rhombohedral titanium indium aluminum oxide (TiIn2AlO6) (space group R3)
functional: PBEsol
density of states within about 0.2 eV of the Fermi level: 0.393 states/eV per atom
spin polarisation near the Fermi level: 81.00 %
largest spin moment on one atom: 0.419 μB

NaPbMnH6 (space group F-43m)
functional: PBEsol
density of states within about 0.2 eV of the Fermi level: 0.362 states/eV per atom
spin polarisation near the Fermi level: -100 %
largest spin moment on one atom: 2.026 μB

tetragonal Fe-Al compound Fe3Al (space group I4/mmm), -3% isotropic strain within the (001) plane
functional: OFR2
density of states within about 0.2 eV of the Fermi level: 0.744 states/eV per atom
spin polarisation near the Fermi level: -57.03 %
largest spin moment on one atom: 2.324 μB
experiment: unstrained Fe3Al (DO3, Fm-3m): ordered moment 2.16 μB (for Fe, 298 K, Fe_II site (8 Fe neighbours), spin moment, neutron diffraction)

tetragonal Hf-Mo compound Hf5Mo2 (space group I4/mmm)
functional: HSE06
density of states within about 0.2 eV of the Fermi level: 0.914 states/eV per atom

tetragonal Sc4SbTe4 (space group I4/m), in the unit cell of Sc4AsTe4
functional: r²SCAN
density of states within about 0.2 eV of the Fermi level: 0.324 states/eV per atom

tetragonal W-Pd-Ga compound WPd6Ga (space group P4/mmm), -1% isotropic strain within the (100) plane
functional: r²SCAN
density of states within about 0.2 eV of the Fermi level: 0.650 states/eV per atom
energy relative to the unstrained cell: 2.506 meV/atom
mean in-plane stress, positive in tension: -2.796 GPa

tetragonal platinum copper phosphide (Pt5CuP) (space group P4/mmm), +1.5% isotropic strain within the (001) plane
functional: r2SCAN-L
density of states within about 0.2 eV of the Fermi level: 0.805 states/eV per atom

trigonal V3S2Te4 (space group P3m1), in the unit cell of Nb3S2Te4
functional: LDA
density of states within about 0.2 eV of the Fermi level: 0.825 states/eV per atom
spin polarisation near the Fermi level: -13.20 %
largest spin moment on one atom: 0.668 μB

rhombohedral CdSiH6 (space group R-3)
functional: PBEsol
density of states within about 0.2 eV of the Fermi level: 0.089 states/eV per atom
shear modulus (Hill average): 19.58 GPa
Young's modulus (Hill average): 45.87 GPa
elastic constant C11: 41.60 GPa
elastic constant C12: 2.99 GPa
elastic constant C13: 16.23 GPa

Pt5Ag (space group P4/mmm), +0.8% biaxial strain in the (100) plane
functional: WC
density of states within about 0.2 eV of the Fermi level: 1.470 states/eV per atom

hexagonal ordered HfTe0.5Se0.5 (space group P-6m2)
functional: LDA
density of states within about 0.2 eV of the Fermi level: 0.327 states/eV per atom
mean Fermi velocity: 4.060 10⁵ m/s

tetragonal Au-In compound Au8In (space group I4/mmm), uniaxial strain ∥ [110]: -2.25%, transverse dimensions constant
functional: PBEsol
remark: doubtful
density of states within about 0.2 eV of the Fermi level: 0.323 states/eV per atom

NbMoAl6 (space group P4/mmm), -4.5% uniaxial strain along [001], other dimensions held
functional: WC
density of states within about 0.2 eV of the Fermi level: 0.487 states/eV per atom

rhombohedral barium nickel silicide (BaNi2Si) (space group R3m)
functional: HSE06
density of states within about 0.2 eV of the Fermi level: 0.635 states/eV per atom

tetragonal Mg-Y compound MgY2 (space group I4/mmm), +2.25% isotropic strain within the (100) plane
functional: mTASK
density of states within about 0.2 eV of the Fermi level: 0.875 states/eV per atom
mean Fermi velocity: 3.081 10⁵ m/s

CrC2 (space group P6/mmm), on the lattice of CrB2
functional: LDA
density of states within about 0.2 eV of the Fermi level: 0.792 states/eV per atom
mean Fermi velocity: 4.036 10⁵ m/s
spin polarisation near the Fermi level: 31.63 %
largest spin moment on one atom: 1.518 μB
magnetocrystalline anisotropy (positive for an easy axis): -0.017 meV/atom
magnetocrystalline anisotropy per volume (positive for an easy axis): -0.374 MJ/m³

cubic Ti-Cr-Ru compound Ti2CrRu (space group Fm-3m)
functional: rSCAN
density of states within about 0.2 eV of the Fermi level: 0.792 states/eV per atom
mean Fermi velocity: 3.553 10⁵ m/s
spin polarisation near the Fermi level: -76.18 %
largest spin moment on one atom: 2.563 μB

Nb4AlGeC2 (space group P-6m2)
functional: mBEEF
density of states within about 0.2 eV of the Fermi level: 0.342 states/eV per atom

rhombohedral indium bismuth sulfide (InBiS2) (space group R-3m)
functional: HSE06
density of states within about 0.2 eV of the Fermi level: 0.118 states/eV per atom

hexagonal Fe-Ni compound Fe2Ni7 (space group P-62m), +2.4% isotropic strain within the (10-10) plane
functional: PBEsol
density of states within about 0.2 eV of the Fermi level: 0.953 states/eV per atom
spin polarisation near the Fermi level: -63.99 %
largest spin moment on one atom: 2.676 μB
energy relative to the unstrained cell: 12.79 meV/atom
mean in-plane stress, positive in tension: 7.595 GPa

NaCl-type InP
functional: PBEsol
density of states within about 0.2 eV of the Fermi level: 0.525 states/eV per atom
mean Fermi velocity: 7.575 10⁵ m/s

Cr2N (space group I41/amd)
functional: LDA
density of states within about 0.2 eV of the Fermi level: 0.985 states/eV per atom

tetragonal scandium ruthenium carbide (ScRuC2) (space group P4/nmm)
functional: WC
density of states within about 0.2 eV of the Fermi level: 0.536 states/eV per atom

Co2MnNi6 (space group C2/m)
functional: r²SCAN
density of states within about 0.2 eV of the Fermi level: 0.847 states/eV per atom
spin polarisation near the Fermi level: -68.10 %
largest spin moment on one atom: 3.512 μB

TaW2CN2 (space group P3m1)
functional: PBEsol
density of states within about 0.2 eV of the Fermi level: 0.325 states/eV per atom

Li4IrAuIn2 (space group P-6m2)
functional: LDA
remark: doubtful
density of states within about 0.2 eV of the Fermi level: 0.395 states/eV per atom

HfNbS3Te (space group P3m1), -1.5% uniaxial strain along [1-100]
functional: revTPSS
density of states within about 0.2 eV of the Fermi level: 0.562 states/eV per atom

tetragonal Ti-W compound Ti4W5 (space group I4/mmm)
functional: r2SCAN+SOC
density of states within about 0.2 eV of the Fermi level: 1.158 states/eV per atom

orthorhombic hafnium cobalt palladium germanide (Hf2CoPd3Ge3) (space group Amm2)
functional: r²SCAN
density of states within about 0.2 eV of the Fermi level: 0.546 states/eV per atom

tetragonal Ir-Co-Ni-Al compound Ir2CoNiAl4 (space group P4mm)
functional: HSE06
density of states within about 0.2 eV of the Fermi level: 0.161 states/eV per atom
spin polarisation near the Fermi level: -4.61 %
shear modulus (Hill average): 130.2 GPa
Young's modulus (Hill average): 321.6 GPa
elastic constant C11: 371.4 GPa
elastic constant C12: 123.0 GPa

rhombohedral Mg-Pt-Pd-Au compound Mg4Pt2PdAu (space group R-3m)
functional: PBEsol
density of states within about 0.2 eV of the Fermi level: 0.331 states/eV per atom
elastic constant C11: 185.7 GPa
elastic constant C12: 92.72 GPa
elastic constant C13: 65.56 GPa
elastic constant C33: 212.2 GPa
elastic constant C44: 20.71 GPa

monoclinic palladium silver bromide (PdAgBr6) (space group C2/m), +1.5% (001) biaxial strain, out-of-plane dimension fixed
functional: r2SCAN+D3(BJ)
density of states within about 0.2 eV of the Fermi level: 0.361 states/eV per atom
energy relative to the unstrained cell: 1.090 meV/atom
mean in-plane stress, positive in tension: 0.435 GPa